PBE+D3(BJ) gives alpha-MgCl2 a calculated bandgap of 5.59 eV. When it is measured, the band gap is 9.2 eV.